Computed values

crystal; symmetry; functional; remark; energy of formation [eV per atom]
ZrPd3B; Pm-3m; hybrid DFT (HSE06); -; -0.4
hexagonal PtPd; No. 187; DFT (r2SCAN); -; 0.0
tetragonal HfZrMoRh; No. 99; RPA@r2SCAN; -; -0.5
triclinic Cu3Nb2O8; No. 2; BEEF-vdW; "not the ground state; doubtful: it includes the strain energy of another functional's geometry"; -1.7